DFT results

* L12 Fe3Pd (Pm-3m), (111) surface, 6.5 Å film: PBE work function 4.7 eV
* (110) ZrTi$_{2}$N$_{2}$O surface (I4mm), 8.7 Å thick film: r2SCAN work function 2.2 eV
* FeCoNi, thin film exposing the (001) face, approximately 12 Å thick, indexed in the unit cell of the ordered structure: BLYP work function 4.4 eV
* lithium hexafluoroarsenate(V) (R-3), Sb atom occupying an As lattice site, sublattice concentration 1/4: HSE06@PBE theoretical widest gap near the Fermi level 7.914 eV, theoretical gap between filled and empty levels 7.914 eV